DFT results

## isolated neutral Be–Sb diatomic system, lowest electronic state found, relative to the separate atoms
scalar-relativistic ωB97M-V results
remark: not checked against measurements
pair interaction energy at an interatomic distance of 0.125 Å: 9322.0 eV
pair interaction energy at an interatomic distance of 0.15 Å: 6804.0 eV
pair interaction energy at an interatomic distance of 0.2 Å: 4032.5 eV
pair interaction energy at an interatomic distance of 0.25 Å: 2554.2 eV
pair interaction energy at an interatomic distance of 0.3 Å: 1686.0 eV
pair interaction energy at an interatomic distance of 0.35 Å: 1160.7 eV

## the gas-phase dissociation InMe2(OSiH3)⁺ → InMe2 + SiH3O⁺ (rearranged)
ωB97M-V//ωB97X-D3(BJ) results
remark: not checked against measurements
fragmentation energy at 0 K: 1.62 eV

## OH-terminated amorphous Al2O3 (7.2 OH nm⁻²), reaction O-H* + AsH3 → O-AsH2* + H2, 1.11 nm² cell
optB88-vdW//r2SCAN+rVV10 results
remark: not checked against measurements; a product has no bond to the surface, and might desorb; includes a surface proton's move; one patch of a glass that a learned potential made; the slab has a lower form
energy change of reaction from isolated reactants to adsorbed products: 0.15 eV
ΔE_rxn (separated reactants → separated products): 0.29 eV
reaction energy including product desorption, relative to the separated reactants, with the surface annealed: -0.07 eV
gaseous product desorption energy: 0.14 eV

## unsupported (111) nanosheet comprising 5 cationic layers of orthorhombic Pca21-Hf0.5Zr0.5O2, polar axis c, Hf and Zr in alternate planes, with 1 HCl taken up on each face per 45 Å² cell
r2SCAN+rVV10 results
remark: not checked against measurements; includes the effect of the field from its faces' net charge
excess stress per surface in the direction of the 7.14 Å cell edge (positive values tensile): 0.91 N/m
half the slab's total excess 2D stress perpendicular to the 7.14 Å lattice vector (tensile positive): 1.07 N/m
excess shear stress abs(σ12) per slab surface (axis 1 along the 7.14 Å lattice vector): 0.20 N/m

## a-In–Ga–Zn–O with cation ratio In:Ga:Zn = 3:1:2, O atom (bonded to 1 In, 1 Ga and 2 Zn; 2.90 Å from the defect) at interstitial H (charge -1; as a hydroxyl; nearest metals Zn at 2.3 Å, Zn at 2.5 Å, In at 2.8 Å, In at 2.8 Å and Zn at 2.9 Å)
r²SCAN results
remark: not checked against measurements; a learned potential made the glass; it may ionize in a larger cell; metals trap two of the electrons, and in HSE06 such forms are almost never as stable as charge +1; without the cell's charged background, about 0.2 eV higher per unit of positive charge; with the core hole its sign may differ
O 1s binding energy shift in the initial-state approximation, relative to the O mean in the pristine film: 0.44 eV
initial-state chemical shift of the O 1s XPS binding energy from the same atom's defect-free value: 0.06 eV

## amorphous InGaZnO4 (a-InGaZnO4), O atom (bonded to 1 In, 1 Ga and 2 Zn; 3.06 Å from the defect) at an O vacancy holding two H (charge +2; as one H on metal and a hydroxyl; the missing O was bonded to 1 In, 1 Ga and 1 Zn; nearest metals Ga at 1.8 Å, In at 2.4 Å, Zn at 2.5 Å, Zn at 3.0 Å and Ga at 3.6 Å)
LAK on r2SCAN geometries results
remark: such values missed their lab check; a learned potential made the glass
nuclear quadrupole coupling constant C_Q of ¹⁷O: -3.42 MHz

## N/NiAl(111) (CsCl type, Al termination, 1 adatom/cell), 128 Å² surface cell
r2SCAN + Boltzmann transport results
remark: this method missed its lab check on pure metals
complement of the specularity parameter, 1 - p (0 for specular scattering): 0.837
(ρ − ρ_bulk)·d per surface of a thick film: 13.21 μΩ cm nm
diffuse-scattering cross-section of a single defect: 7.9 Å²
ρt (defective) − ρt (clean), scaled to an areal defect density of 1 nm⁻²: 1.25 μΩ cm nm

## Ba-doped polar orthorhombic ZrO2 (Pca2₁) with Ba on 3.12% of cation sites and charge-compensating vacancies on 1.56% of O sites, (001) film at 0% biaxial strain, one quasi-random Zr31BaO63 cell
r2SCAN+rVV10 results
crystal volume per cation-sublattice site: 34.22 Å³
average polar distortion amplitude per anion, measured from the fluorite positions: 0.291 angstrom
mean of the two in-plane normal stresses (positive in tension): 0.0 GPa

## single Mo atom adsorbed on a free-standing 2H-MoS2 monolayer at +4% biaxial strain
HSE06 results
remark: depends on the cell's size; the same atoms are lower as another defect; not checked against measurements
E^f[D^0] with bcc Mo as the Mo reservoir: 3.92 eV
E_form of the neutral defect, Mo-rich: 3.92 eV
E_form of the neutral defect, S-rich: 6.69 eV

## bare W(110), MoCl5 adsorbed on a full inhibitor layer of trichloro(propyl)silane (bound by Si(nPr)Cl3 → SiC3H7* + 3 Cl*; 1.3 per nm²), less one molecule per cell,, 1.48 nm² cell
r2SCAN+rVV10 results
remark: the inhibitors move aside, over an unknown barrier
minimum interatomic distance between Mo of the adsorbed molecule and W of the substrate surface: 2.73 angstrom
Mo height of the precursor above the pristine layer's top heavy atom: -2.1 angstrom
net Bader charge of the adsorbed molecule: -1.83 e

## gaseous Al(NMe2), name: (dimethylamido)aluminium
ωB97M-V//ωB97X-D3(BJ) results
proportion of Al 3s character in the vertically ionised molecular orbital: 57 %
proportion of Al 3p character in the vertically ionised molecular orbital: 19 %
proportion of N 2p character in the vertically ionised molecular orbital: 11 %
proportion of N 2s character in the vertically ionised molecular orbital: 4 %
rms radius of the orbital vacated by ionization without geometry relaxation: 1.7 angstrom

## monoclinic HfO2 [P21/c], Zr atom occupying a Hf lattice site (Zr_{Hf}), in its lowest form at each charge
HSE06 results
remark: not checked against measurements
ΔEf (q = 0) at a hydrostatic volume change ΔV/V0 = -1.5%: 8 meV
ΔEf (q = 0) at a hydrostatic volume change ΔV/V0 = +1.5%: -9 meV
change in defect formation energy at -2% biaxial strain in the (001) plane for charge state 0: 16 meV
change in defect formation energy at +2% biaxial strain in the (001) plane for charge state 0: -18 meV
formation energy relative to the unstrained crystal at -1% strain under [100] uniaxial stress, defect charge 0: 2 meV
formation energy relative to the unstrained crystal at +1% strain under [100] uniaxial stress, defect charge 0: -3 meV

## ZnO, As atom occupying a Zn lattice site (As_{Zn}), charge +3
PBEsol (partly with r2SCAN force constants) + T-matrix results
remark: not checked against measurements; the defect's scattering is probably a little low; a weak resonance can come from the cell's size
frequency of resonant phonon scattering: 5.2 THz

## amorphous gallium zinc oxide with an atomic Ga:Zn ratio of 5:1, O atom (bonded to 2 Ga and 1 Zn; 3.75 Å from the defect) at interstitial H (charge +1; as a hydroxyl; nearest metals Ga at 2.4 Å, Zn at 2.4 Å, Ga at 2.6 Å, Ga at 3.1 Å and Ga at 3.2 Å)
r²SCAN results
remark: not checked against measurements; a learned potential made the glass; without the cell's charged background, about 0.2 eV higher per unit of positive charge; with the core hole its sign may differ
O 1s binding energy shift in the initial-state approximation, relative to the O mean in the pristine film: 0.09 eV
initial-state chemical shift of the O 1s XPS binding energy from the same atom's defect-free value: 0.24 eV

## H-passivated Si0.5Ge0.5(100)-2×1 (one H on every dimer atom) after an uptake of 4.9 HCl/nm², recoil ejection of SiCl3 from the surface, kick along the outward normal to the group SiCl3 as a whole, which has 1 Si-Ge bond to the surface and whose Si lies 1.18 Å below the highest atom, 1.22 nm² cell at 0 K, one trajectory after a recoil of 3.918 eV
r2SCAN molecular dynamics results
spin magnetic moment within the atom-centered spheres of the SiCl3 at 22.79 fs into the trajectory: 0.00 Bohr magnetons
spin magnetic moment within the atom-centered spheres of the SiCl3 at 46.99 fs into the trajectory: 0.00 Bohr magnetons
spin magnetic moment within the atom-centered spheres of the SiCl3 at 77.79 fs into the trajectory: 0.00 Bohr magnetons
spin magnetic moment within the atom-centered spheres of the SiCl3 at 121.79 fs into the trajectory: 0.00 Bohr magnetons
spin magnetic moment within the atom-centered spheres of the SiCl3 at 200.99 fs into the trajectory: 0.46 Bohr magnetons

## an extra Ga atom in amorphous Si3N4, charge 0, mean over cells' lowest sites
PBEsol on r2SCAN geometries results
remark: not checked against measurements; a learned potential made the glass; the guest binds to a flaw of the glass in some cells; charge or spin leaves the guest in some cells
solution energy relative to bulk Ga: 1.49 eV
solution energy relative to an isolated Ga atom: -1.57 eV

## α-cristobalite SiO2(101) surface with 4.9 single silanol groups per nm², Al atom (in AlCl3HHfO2; bonded to 2 O, and to 2 O of the surface) of the adsorbed product of the step Al-O-H* + HfCl4 → Al-O-HfCl3* + HCl (earlier: AlMe3 monomer binds at O-H and loses Me as CH4, then H2O replaces the grafted group's Me with OH, releasing CH4 (twice)), coverage 0.61 per nm²
r2SCAN+rVV10 results
remark: the product may have lower forms
shortest Al–O bond length: 1.72 angstrom
longest Al–O bond: 1.73 angstrom
shortest adsorbate–surface Al–O distance: 1.71 angstrom
max. Al-O bond length (adsorbate-substrate): 1.93 angstrom
vertical offset Δz from the highest non-H atom of the pre-adsorption surface: 0.8 angstrom

## an isolated pair of neutral Sc and Mo atoms, lowest electronic state found, relative to the separate atoms
scalar-relativistic CCSD(T) results
remark: not checked against measurements
pair interaction energy at an interatomic distance of 1.5 Å: 7.877 eV
pair interaction energy at an interatomic distance of 1.6 Å: 3.879 eV

## amorphous Si3N4 with 4.3 NH2 and 4.3 NH per nm², (cyclopentadienyl)trimethoxohafnium adsorbed on a full inhibitor layer of acetic acid (bound by AcOH + NH2* → C2H3O2* + NH3; 4.3 per nm²), less one molecule per cell,, 1.16 nm² cell
transition-state theory on HSE06-D3(BJ)//r2SCAN+rVV10 results
remark: not checked against measurements; one patch of a glass that a learned potential made; the slab has a lower form; with estimated vibrations
Arrhenius activation energy for molecular desorption (250 °C): 0.90 eV
base-10 logarithm of the rate constant for desorption of the intact molecule in s⁻¹ at 150 °C: 7.6
base-10 logarithm of the rate constant for desorption of the intact molecule in s⁻¹ at 250 °C: 9.7
base-10 logarithm of the rate constant for desorption of the intact molecule in s⁻¹ at 350 °C: 11.1

## amorphous In-Ga-Zn oxide (In:Ga:Zn = 4:2:3), Zn atom (neighbours O at 1.92, 1.94 and 1.96 Å; H at 1.70 Å; nearest metal Ga at 2.95 Å; 1.7 Å from the defect) at an O vacancy holding one H (charge -1; as H on metal; the missing O was bonded to 2 In and 1 Zn; nearest metals In at 1.7 Å, In at 2.1 Å, Zn at 2.1 Å, In at 3.4 Å and In at 3.5 Å)
HSE06 on r2SCAN geometries results
remark: such values missed their lab check; a learned potential made the glass; metals trap two of the electrons, and in HSE06 such forms are almost never as stable as charge +1
⁶⁷Zn NMR quadrupolar coupling parameter C_Q: 24.9 MHz
quadrupole asymmetry parameter η: 0.72

## amorphous indium gallium oxide with an atomic In:Ga ratio of 3:1, O atom (bonded to 3 In and 1 Ga; 2.73 Å from the defect) at an O vacancy (charge 0; the missing O was bonded to 2 In and 2 Ga; nearest metals Ga at 1.8 Å, In at 1.9 Å, Ga at 2.2 Å, In at 2.7 Å and Ga at 3.3 Å)
r²SCAN results
remark: not checked against measurements; a learned potential made the glass; it may ionize in a larger cell; with the core hole its sign may differ
O 1s binding energy shift in the initial-state approximation, relative to the O mean in the pristine film: 0.21 eV
initial-state chemical shift of the O 1s XPS binding energy from the same atom's defect-free value: 0.20 eV

## thermal atomic layer deposition of TiAl on the Al-terminated (110) surface of γ-TiAl with a Ti(CH3)Cl3/AlCl3/H2 pulse sequence, doses: 10 Pa for 2 s then 100 Pa for 10 s then 100 Pa for 10 s, with 5 s purges
a mean-field microkinetic model on optB88-vdW//rev-vdW-DF2 (worse than guessing on published processes) results
remark: this model missed its lab check; growth from the precursor alone may be false; the model has no sink for the precursor's carbon, so any that stays limits growth; saturation is unsure, as dense layers rebuild the surface; no growth of TiAl, with solid TiC favoured; that may be false, as this functional puts deposition too far uphill; the precursor alone deposits more if its residues can form a compound; not yet steady
net Al atom uptake per ALD cycle at 300 °C: -0.035 atoms/nm²
net Ti atom uptake per ALD cycle at 300 °C: 0.00 atoms/nm²

## Co(cyclo[CCHCHCHCH]) adsorbed on Co/Si-terminated CoSi(100)
r2SCAN+rVV10//rev-vdW-DF2 results
remark: the same calculation in rev-vdW-DF2 missed its lab check; the slab's lower magnetic state isn't used
formation energy relative to Co(s), CH4(g) and H2(g): 5.93 eV

## TaN [P-62m], interstitial Cl (Cl_{i}) diffusion, at rest Cl takes a site of N and pushes that atom out, in the fastest direction, nearly isotropic, under 1 bar each of HCl and H2, as if the solution stayed dilute and no compound formed
r2SCAN + harmonic transition-state theory results
remark: not checked against measurements; the small cell strains the interstitial, raising its energy; the small cell strains the saddle, raising its energy; one saddle of the network is mostly a move of host atoms, with an assumed prefactor; a lower path may have been missed
log10 permeability in atoms/(m·s) at 100 °C: -142.6
log10 permeability in atoms/(m·s) at 400 °C: -71.3
log10 permeability in atoms/(m·s) at 800 °C: -38.1